Compound & Space group & Theory & Remark & Energy per atom referenced to the F$\bar{4}$3m structure [meV atom⁻¹] \\
\hline
rhombohedral InAlSb$_2$ & R3m, rhombohedral & RPBE & - & 0.13 \\
hexagonal NaLiO & P6$_3$/mmc, hexagonal & r²SCAN & doubtful: it includes the strain energy of another functional's geometry & -74.68 \\